DFT results

Within r²SCAN, rhombohedral H₈Hf₂SnZr (space group R-3m, rhombohedral) (1/1 superlattice) is found to have a mass per unit volume of 7.671 g cm⁻³, a mean NN distance of 2.031 angstrom, a unit-cell parameter a of 3.291 angstrom, a lattice parameter c of 39.81 angstrom, an avg. distance from Zr to its 8 NNs of 2.078 angstrom and an avg. distance from Sn to its 8 NNs of 2.752 angstrom. Within PBEsol, trigonal Ge₄PbSi₂Sn (space group P3m1, trigonal) (2/2 superlattice) is found to have a mass per unit volume of 5.486 g cm⁻³, a mean NN distance of 2.482 angstrom, a unit-cell parameter a of 4.147 angstrom, a lattice parameter c of 27.34 angstrom, an avg. distance from Sn to its 4 NNs of 2.585 angstrom and an avg. distance from Pb to its 4 NNs of 2.633 angstrom. monoclinic NbPS₂SbTa (space group Cm, monoclinic) (1/1 superlattice) was studied in PBE, where its mass per unit volume equals 6.976 g cm⁻³, its mean NN distance equals 2.514 angstrom, its unit-cell parameter a equals 8.829 angstrom, its b lattice parameter equals 3.316 angstrom, its lattice parameter c equals 8.046 angstrom and its interaxial angle β in the conventional cell equals 97.44 deg. Within PBEsol, hexagonal Fe₃Mn₃Sn₂ (space group P-6m2, hexagonal) is found to have a mass per unit volume of 8.970 g cm⁻³, a mean NN distance of 2.494 angstrom, a unit-cell parameter a of 5.392 angstrom, a lattice parameter c of 4.190 angstrom and an avg. distance from Sn to its 12 NNs of 2.703 angstrom.